Simulation summary

## rhombohedral barium magnesium bismuth bromide BaMgBiBr in R-3m
r2SCAN results
direction-averaged hole mass m_h (harmonic mean): 0.387 m_e

## orthorhombic lead mercury selenide PbHg4Se5 in Imm2
PBEsol results
direction-averaged hole mass m_h (harmonic mean): 1.700 m_e